1. SnGeSi2C4 (space group No. 6), neutral V_{C} (next to 1 Ge, 1 Si and 2 Sn), 32-atom simulation cell: DFT (PBEsol) average outward movement of the atoms coordinating the defect site -0.070 angstrom, maximum atomic displacement in the host lattice 0.231 angstrom